Computed values

At the r2SCAN meta-GGA level, Mg<sub>4</sub>PdSn<sub>2</sub> [Cmmm, orthorhombic] shows a distance between the nearest magnesium and palladium atoms of 2.84 Å and a distance between the nearest magnesium and tin atoms of 2.91 Å. According to r2SCAN+rVV10, ThReBr [P-3m1, trigonal] has a closest Re–Re contact distance of 2.49 Å, a distance between the nearest thorium and rhenium atoms of 3.00 Å and a distance between the nearest thorium and bromine atoms of 3.13 Å. According to r2SCAN meta-GGA, La3GaSi2 [Pnma] has a distance between the nearest gallium and silicon atoms of 2.53 Å, a distance between the nearest lanthanum and gallium atoms of 3.08 Å and a distance between the nearest lanthanum and silicon atoms of 3.13 Å. According to r2SCAN+rVV10, Tl<sub>9</sub>ThTe<sub>6</sub> [I4/m, tetragonal] has a distance between the nearest thorium and tellurium atoms of 3.13 Å and a distance between the nearest thallium and tellurium atoms of 3.24 Å. At the r2SCAN meta-GGA level, ordered Mg<sub>0.5</sub>Zn<sub>2.5</sub>Pt [Immm, orthorhombic] shows a distance between the nearest platinum and zinc atoms of 2.47 Å and a distance between the nearest magnesium and platinum atoms of 2.62 Å. According to r2SCAN+rVV10, PdC<sub>8</sub>O<sub>2</sub>N<sub>2</sub>H<sub>10</sub>I<sub>2</sub> [P-1, triclinic] has a distance between the nearest hydrogen and carbon atoms of 1.08 Å, a distance between the nearest nitrogen and carbon atoms of 1.33 Å, a distance between the nearest carbon and oxygen atoms of 1.34 Å, a distance between the nearest palladium and carbon atoms of 2.01 Å and a distance between the nearest palladium and iodine atoms of 2.62 Å. According to r2SCAN meta-GGA, Hf2As [Pnnm] has a distance between the nearest hafnium and arsenic atoms of 2.67 Å. According to r2SCAN meta-GGA, Y<sub>2</sub>IrCu<sub>2</sub> [C2/m, monoclinic] has a closest Cu–Cu contact distance of 2.48 Å, a distance between the nearest iridium and copper atoms of 2.53 Å and a distance between the nearest yttrium and iridium atoms of 2.89 Å. According to r2SCAN+rVV10, Sr4Sb2S [Cmce] has a distance between the nearest strontium and sulfur atoms of 2.80 Å and a distance between the nearest strontium and antimony atoms of 3.26 Å. According to r2SCAN+rVV10, K<sub>2</sub>CdBiH [P2<sub>1</sub>/m, monoclinic] has a distance between the nearest cadmium and hydrogen atoms of 1.92 Å, a distance between the nearest potassium and hydrogen atoms of 2.94 Å and a distance between the nearest cadmium and bismuth atoms of 2.95 Å. According to r2SCAN+rVV10, C<sub>15</sub>H<sub>12</sub>N<sub>2</sub>OS [P-1, triclinic] has a distance between the nearest hydrogen and nitrogen atoms of 1.02 Å, a distance between the nearest carbon and hydrogen atoms of 1.08 Å, a distance between the nearest carbon and oxygen atoms of 1.22 Å, a distance between the nearest carbon and nitrogen atoms of 1.35 Å, a closest C–C contact distance of 1.38 Å and a distance between the nearest carbon and sulfur atoms of 1.68 Å. According to r2SCAN meta-GGA, Ti<sub>10</sub>Ge<sub>3</sub>Sb<sub>3</sub> [P-62m, hexagonal] has a closest Ti–Ti contact distance of 2.53 Å, a distance between the nearest titanium and germanium atoms of 2.62 Å and a distance between the nearest titanium and antimony atoms of 2.71 Å. According to r2SCAN meta-GGA, NaTlSiO4 [Pnma] has a distance between the nearest silicon and oxygen atoms of 1.62 Å, a distance between the nearest thallium and oxygen atoms of 2.16 Å and a distance between the nearest sodium and oxygen atoms of 2.36 Å. At the r2SCAN meta-GGA level, Sr<sub>2</sub>MnNi<sub>3</sub>As<sub>4</sub> [P-4m2, tetragonal] shows a distance between the nearest nickel and arsenic atoms of 2.39 Å, a distance between the nearest manganese and arsenic atoms of 2.53 Å and a distance between the nearest strontium and arsenic atoms of 3.20 Å. At the r2SCAN meta-GGA level, Ba<sub>3</sub>Bi<sub>2</sub>F<sub>12</sub> [P1, triclinic] shows a distance between the nearest bismuth and fluorine atoms of 2.10 Å and a distance between the nearest barium and fluorine atoms of 2.59 Å. According to r2SCAN meta-GGA, MnFe<sub>4</sub>Ni<sub>15</sub> [P4/mmm, tetragonal] has a distance between the nearest iron and nickel atoms of 2.46 Å, a closest Ni–Ni contact distance of 2.48 Å and a distance between the nearest manganese and nickel atoms of 2.49 Å.